Calculated properties

GGA-PBEsol predicts that the band of the O-H stretch of hydrogen-bonded OH2 bonded to Y (one mode per cell) at the reacting site before the step Y-O-H* + HfCl4 → Y-O-HfCl3* + HCl (earlier: YCp3 binds at O-H and loses Cp as CpH, then H2O replaces the grafted group's Cp with OH, releasing CpH (twice)) on hydroxylated (101) face of α-cristobalite SiO2 with 4.9 OH nm⁻² present as single silanols (slab model with a cell area of 1.6 nm²) (remark: one OH had gained or lost an atom beforehand, which the equation doesn't show) has an average length of the bonds undergoing the stretching vibration of 1.023 Å. r2SCAN+rVV10 gives the band of the Si-H stretch of SiH bonded to three Si (one mode per cell) beside the reacting site before the step SbH3(g) → SbH2* + H* (at two bonded surface atoms (bare Si and bare Si)) on otherwise H-terminated Si(110) (slab model with a cell area of 1.3 nm²) an average length of the bonds undergoing the stretching vibration of 1.493 Å and a Cartesian spring constant between the bonded atoms along the internuclear axis of 16.0 eV/Å².